Simulation summary

Formula & Symmetry & Theory & Result \\
\hline
Ta$_5$Fe & P4/mmm & DFT-PBEsol & C13 165.7 GPa; C33 297.5 GPa; C44 73.07 GPa; max. atomic spin moment m$_s$ 0.805 μB; ν$_H$ 0.353; polycrystalline longitudinal sound velocity 4.365 km s⁻¹ \\
Na$_4$BaAs$_2$ & R$\bar{3}$m & DFT-PBEsol & C13 13.51 GPa; C33 44.07 GPa; C44 15.32 GPa; ν$_H$ 0.240; polycrystalline longitudinal sound velocity 3.892 km s⁻¹; transverse wave speed c$_T$ in a polycrystalline solid 2.276 km s⁻¹ \\
Mn$_2$Fe$_2$Co$_3$ & I4/mmm & DFT-PBEsol & C13 201.4 GPa; C33 287.8 GPa; C44 155.2 GPa; max. atomic spin moment m$_s$ 2.499 μB; ν$_H$ 0.317; polycrystalline longitudinal sound velocity 6.322 km s⁻¹ \\
FeRh$_4$ZnIn$_2$ & P4/mmm & DFT-r2SCAN & C13 147.5 GPa; C33 268.0 GPa; C44 95.94 GPa; max. atomic spin moment m$_s$ 3.502 μB; ν$_H$ 0.315 \\
Cs$_4$TeHI & I4mm & DFT-r2SCAN & C13 8.25 GPa; C33 19.24 GPa; C44 3.88 GPa; ν$_H$ 0.297; polycrystalline longitudinal sound velocity 2.101 km s⁻¹; transverse wave speed c$_T$ in a polycrystalline solid 1.129 km s⁻¹ \\
BaRhCu$_2$ & R3m & DFT-PBEsol & C13 21.11 GPa; C33 111.7 GPa; C44 7.72 GPa; ν$_H$ 0.337 \\
CdHgGeSiP4 & I-4 & DFT (LDA) & C13 68.48 GPa; C33 115.5 GPa; C44 55.80 GPa; maximum phonon frequency at Γ (simulation cell) 471.9 cm⁻¹; ν$_H$ 0.290; polycrystalline longitudinal sound velocity 5.204 km s⁻¹ \\
MgCd$_2$ZnSe$_4$ & P3m1 & DFT-PBEsol & C13 37.85 GPa; C33 89.97 GPa; C44 13.85 GPa; ν$_H$ 0.359; polycrystalline longitudinal sound velocity 3.858 km s⁻¹; transverse wave speed c$_T$ in a polycrystalline solid 1.808 km s⁻¹ \\
Ba$_4$SbTe$_2$Br & I4/mmm & DFT-PBEsol & C13 8.12 GPa; C33 61.50 GPa; C44 9.95 GPa; ν$_H$ 0.262; polycrystalline longitudinal sound velocity 3.158 km s⁻¹; transverse wave speed c$_T$ in a polycrystalline solid 1.793 km s⁻¹ \\
Co2Cu2Al & I4/mmm & DFT-PBEsol & C13 172.1 GPa; C33 204.6 GPa; C44 144.9 GPa; max. atomic spin moment m$_s$ 0.633 μB; MAE (positive for easy axis) -0.077 meV per atom; MCA energy density (+ easy axis, − easy plane) -1.101 MJ/m³ \\
FeCo2Pt & P4/mmm & DFT-PBEsol & C13 184.2 GPa; C33 303.8 GPa; C44 166.7 GPa; max. atomic spin moment m$_s$ 2.772 μB; ν$_H$ 0.289 \\
CoPtCu & P4mm & DFT-PBEsol & C13 198.4 GPa; C33 250.4 GPa; C44 118.2 GPa; max. atomic spin moment m$_s$ 1.808 μB; ν$_H$ 0.338; polycrystalline longitudinal sound velocity 4.854 km s⁻¹ \\
IrCo$_2$NiGa$_4$ & R$\bar{3}$m & DFT-PBEsol & C13 133.6 GPa; C33 336.2 GPa; C44 50.47 GPa; max. atomic spin moment m$_s$ 0.539 μB; ν$_H$ 0.358; polycrystalline longitudinal sound velocity 5.069 km s⁻¹ \\
CaAuAs & P$\bar{6}$m2 & DFT-PBEsol & C13 26.62 GPa; C33 79.23 GPa; C44 20.51 GPa; ν$_H$ 0.321; polycrystalline longitudinal sound velocity 3.677 km s⁻¹; transverse wave speed c$_T$ in a polycrystalline solid 1.888 km s⁻¹ \\
Au$_2$CuIn & I4/mmm & DFT-PBEsol & C13 137.0 GPa; C33 152.2 GPa; C44 41.02 GPa; ν$_H$ 0.433; polycrystalline longitudinal sound velocity 3.388 km s⁻¹; transverse wave speed c$_T$ in a polycrystalline solid 1.168 km s⁻¹ \\
V$_2$CoNiSi$_2$ & R$\bar{3}$m & DFT-PBEsol & C13 153.8 GPa; C33 240.3 GPa; C44 92.10 GPa; max. atomic spin moment m$_s$ 0.409 μB; ν$_H$ 0.353; polycrystalline longitudinal sound velocity 6.797 km s⁻¹ \\